Simulation summary

In2AlNAs2 (Imm2) by r²SCAN (remark: doubtful: it includes the strain energy of another functional's geometry) -> formation energy -0.29 eV per atom
gallium aluminum nitride GaAl5N6 (Cm) by GGA-PBE -> lattice constant a 11.50 Å, lattice constant b 3.146 Å, lattice constant c 7.438 Å
ordered CdS0.5Se0.5(11-20) surface (R3m), d_slab = 4.2 Å by GGA-PBEsol -> surface energy 0.31 J/m²
NaAsF6(0 0 1) surface (Fm-3m), d_slab = 8.1 Å by HSE -> ionization potential 11.71 eV